{"formula": "monoclinic HfO2", "sg": "P21/c", "case": "Tc on Hf's site, charge 0, spin 3/2, about C1 symmetry, nucleus: Hf with 7 O at 2.05 to 2.27 Å, 3.35 Å from the atom with the most spin", "xc": "PBEsol on HSE06 geometries", "remark": "hardly checked against measurements for such a metal; the isotropic part lacks core polarization", "¹⁷⁷Hf Fermi contact hyperfine interaction [MHz]": 7.90, "¹⁷⁷Hf anisotropic hyperfine parameter b (A∥ = a + 2b) [MHz]": 0.42}
{"formula": "one V atom on free-standing monolayer 1H-MoS2 with Nb in place of one Mo", "xc": "HSE06+rVV10 on r2SCAN+rVV10 geometries", "remark": "the same calculation in r2SCAN+rVV10 missed its lab check", "depth of the deepest binding site below the free-atom energy (positive if bound) [eV]": 3.76, "transition-state energy relative to the isolated atom, for passage through the sheet [eV]": 0.41, "lowest-energy-site energy with respect to an adatom on the pristine monolayer [eV]": -1.75, "energy relative to an adatom on the pristine sheet at the transition state for passing through [eV]": 2.42}
{"formula": "molybdenum", "sg": "Im3̄m, cubic", "case": "(100) cleavage through a layer of interstitial He, helium sheet concentration 2.52/nm², equivalent to 1 in every 4 primitive planar cells, neutral supercell, to be split at an interlayer distance of 1.58 Å, He in the still intact crystal", "xc": "r²SCAN", "remark": "r2SCAN probably overstates the clean faces' magnetism", "net Bader charge of helium [e]": -0.19, "closest He-Mo contact [Å]": 1.925, "expansion perpendicular to the sheet [Å]": 0.12}
{"formula": "an extra Li atom in amorphous Ru37Ta37N26", "case": "relaxed from the largest voids, mean over sites", "xc": "RPBE on r2SCAN geometries", "remark": "not checked against measurements; a learned potential made the glass", "solution energy relative to bulk Li [eV]": -0.11}
{"formula": "amorphous In-Ga oxide (In:Ga = 1:5)", "case": "O atom (bonded to 3 Ga; 2.83 Å from the defect) at an O vacancy holding one H (charge -1; as H on metal; the missing O was bonded to 1 In and 2 Ga; nearest metals In at 1.8 Å, Ga at 2.0 Å, Ga at 2.2 Å, Ga at 3.3 Å and Ga at 3.5 Å)", "xc": "LAK on r2SCAN geometries", "remark": "such values missed their lab check; a learned potential made the glass; metals trap two of the electrons, and in HSE06 such forms are almost never as stable as charge +1", "NQCC C_Q for ¹⁷O [MHz]": 5.21}
{"formula": "gas-phase dissociative ionization e⁻ + MnCp(CO)2(PF3) → Mn(CO)2(PF3)⁺ + Cp + 2 e⁻", "xc": "PBE0-D3(BJ)//ωB97X-D3(BJ)", "remark": "not checked against measurements; the double hybrid and the other functionals disagree", "thermodynamic threshold (T = 0 K) [eV]": 11.19}
{"formula": "non-crystalline In–Ga–Zn oxide with [In]:[Ga]:[Zn] = 2:3:1", "case": "Ga atom (bonded to 5 O at 1.81 to 2.00 Å), quenched, defect-free, sample ID 3", "xc": "r²SCAN", "remark": "such values missed their lab check; a learned potential made the glass", "⁷¹Ga quadrupole coupling constant (C_Q) [MHz]": -12.3, "EFG asymmetry parameter η": 0.39}
{"formula": "alpha-aluminum oxide", "sg": "R3̄c, rhombohedral", "case": "Zr replacing Al complexed with H at an interstitial site, charge +1, spin 1/2, about C1 symmetry, nucleus: O with 4 Al at 1.88 to 1.99 Å and 1 H at 2.15 Å, 2.15 Å from the atom with the most spin", "xc": "PBEsol on HSE06 geometries", "remark": "this charge is never the stable one", "¹⁷O A_iso [MHz]": -14.5, "anisotropic part b of the ¹⁷O hyperfine interaction (A∥ = a_iso + 2b) [MHz]": -6.15, "¹⁷O quadrupolar coupling constant C_Q [MHz]": 1.90, "integrated spin magnetization in the atom's Voronoi volume [electrons]": 0.035}
{"formula": "a-InGaO (In:Ga = 2:1)", "case": "O atom (bonded to 4 In; 3.79 Å from the defect) at interstitial H (charge +1; as a hydroxyl; nearest metals In at 2.5 Å, In at 2.6 Å, In at 2.7 Å, In at 2.7 Å and Ga at 3.2 Å)", "xc": "LAK on r2SCAN geometries", "remark": "such values missed their lab check; a learned potential made the glass", "NQCC C_Q for ¹⁷O [MHz]": 2.08}
{"formula": "4H-SiC(112̄0), clean before adsorbing 7.5 O nm⁻²", "case": "removal of one surface atom as Si(g), surface unit cell of 1.07 nm²", "xc": "rev-vdW-DF2//r2SCAN+rVV10", "remark": "not checked against measurements; a rebuilt layer, which a real surface needn't reach; an upper bound", "minimum removal energy over the sites sampled, any ligands coming from the surface [eV]": 8.98}
{"formula": "bilayer of α-In2Se3-type In2Te3 (fourfold side down) on α-In2Se3-type In2Te3 (fourfold side up) in AcBbA BaAcB stacking", "case": "registry given bottom first, anions in caps", "xc": "rev-vdW-DF2", "remark": "not checked against measurements; rough, as the fitted sliding curve is poor", "in-plane rigid-layer mode frequency [1/cm]": 9.9}
{"formula": "regular As–As bond with a single additional S atom, near the Al₂O₃/As-terminated In₀.₅Ga₀.₅As(001) interface", "case": "1.2 Å deep in In₀.₅Ga₀.₅As, interface 1, top As-terminated In₀.₅Ga₀.₅As(001)/Al₂O₃ interface", "xc": "HSE06", "remark": "one site in one model; this method missed its lab check", "isotropic part of the 75As hyperfine tensor at the atom with the largest spin, charge state -1 [MHz]": 615.3}